formula  symmetry  system  functional  surface energy γ [J/m²]
o-HfO2  Pca21, no. 29  (210)-oriented surface  DFT (r2SCAN)  1.57
RbKCO3  P21/c  (101) surface  DFT (r2SCAN)  0.36